We ran r²SCAN molecular dynamics on the recoil ejection of H2O from the surface of ($\bar{1}$11) surface of monoclinic HfO$_2$, hydroxylated with 2.3 terminal and 2.3 bridging OH groups per nm², after addition of 0.8 HCl per nm² (single trajectory, recoil energy 1.709 eV, whole H$_2$O group kicked along the outward surface normal, 1 O–Hf bond to the surface, group's O atom 0.59 Å below the topmost atom, 1.31 nm² cell, 0 K) (remark: may be off, as the trajectory didn't conserve energy well) and found that its rise of the H2O (at 13.3 fs) is 0.53 Å, its rise of the H2O (at 28.3 fs) is 1.02 Å, its rise of the H2O (at 47.8 fs) is 1.53 Å, its rise of the H2O (at 70.3 fs) is 2.01 Å and its rise of the H2O (at 97.3 fs) is 2.52 Å.